Simulation summary

Within DFT (r2SCAN), monoclinic Ta3LuO9 [P2_1/m, No. 11] is found to have a bulk modulus B_0 of 154 GPa.

orthorhombic Sc2Ba2O5 [Pbam, No. 55] (temperature: 300, mass of: Ba, mass: 226.0) was studied in Boltzmann equation in r²SCAN, with Ba's mass set to 226, where its relative coherence contribution to the lattice thermal conductivity at 300 K (BTE, r2SCAN, one element's mass changed) equals 10.14 %, its relative weight of four-phonon processes in the scattering of heat-conducting phonons at 300 K after changing the mass of one atomic species (r2SCAN Boltzmann transport) equals 6.0 %, its phonon MFP at 50% κ_L accumulation at 300 K from the r2SCAN BTE with the atomic mass of one element modified equals 46.4 nm, its κ_ph,a (300 K, r2SCAN BTE, modified mass for one atomic species) equals 4.95 W/m·K, its b-axis lattice thermal conductivity at 300 K (BTE, r2SCAN) with the atomic mass of one element changed equals 3.87 W/m·K and its phonon thermal conductivity in the c direction at 300 K from the BTE with r2SCAN force constants and one element assigned a different mass equals 4.06 W/m·K.

tetragonal ordered Hf0.875Zr0.125O2 [I-4m2, No. 119] was studied in r²SCAN+rVV10, where its atomic volume equals 11 Å^3/atom.

wolframite-type ScTaO4 [P2/c] was studied in r²SCAN+rVV10, where its shear modulus G equals 79 GPa and its elastic modulus equals 209 GPa.

Within DFT (r2SCAN), monoclinic ZrHf2C2 [C2/m, No. 12] is found to have an atomic volume of 15 Å^3/atom.

Within hybrid DFT (HSE06), LaPtBr [P213] is found to have a calculated smallest direct gap of 2.90 eV.

Within DFT (r2SCAN), orthorhombic NiTmGe2 [Cmcm, No. 63] is found to have a ΔH_f of -0.7 eV atom⁻¹.

triclinic DyTaO4 (dysprosium tantalate) [P-1, No. 2] was studied in hybrid DFT (HSE06) (remark: 4f levels left out), where its calculated bandgap equals 5.3 eV.

orthorhombic AlGa3Mg3 [Imm2, No. 44] was studied in r²SCAN, with independent particles, where its imaginary refractive index k of the film at 193 nm equals 2.03 and its Re(ñ) of the film at 193 nm equals 0.25.

monoclinic HgCu3Te2 [C2/m, No. 12] was studied in r²SCAN+rVV10, where its calculated bandgap equals 0.0 eV.

Within hybrid DFT (HSE06), tetragonal CdAg2SiTe4 [I-42m, No. 121] is found to have a calculated smallest direct gap of 1.11 eV.

langasite-type BNGS (temperature: 300) was studied in DFT-PBEsol, where its phonon contribution to the thermal conductivity along c at 300 K (Peierls–Boltzmann equation, GGA-PBEsol) equals 2.98 W/m·K.

rhombohedral W5Ta2 [R-3m, No. 166] was studied in DFT (r2SCAN), where its width of the energy window where the principal components of Re ε differ in sign equals 0.00 eV, its CIE 1976 a,b chroma equals 4, its CIELAB L* equals 79.4, its color coordinate a* equals 1, its colour coordinate b* equals 3 and its minimum plasma frequency over polarization directions equals 5.83 eV.

orthorhombic Pb5ZrTi4O15 (PZT 20/80) [Cmm2, No. 35] was studied in hybrid DFT (HSE06), where its calculated bandgap equals 3.3 eV.

monoclinic WO3 (tungstic oxide) [P2_1/c, No. 14] (gap: own, wavelength: 589, thickness: 500) was studied in r²SCAN with independent particles and r²SCANh's gap, where its spread in the absorption edge across light polarizations equals 0.19 eV, its linear absorption coefficient at a wavelength of 589 nm equals 0.00 per μm, its theoretical maximum solar cell efficiency for a film 500 nm thick equals 1.0 %, its ion-clamped dielectric constant within the independent-particle approximation (IPA) equals 5.21 and its V-number equals 16.1. Measurements on WO3 (phase not stated) find an electronic permittivity of 5 (298 K, evaporated film).

tetragonal Bi3Sr9N2 [P4/mmm, No. 123] was studied in r²SCAN+rVV10, from the optical spectrum, where its intraband plasma energy ħω_p equals 2.02 eV.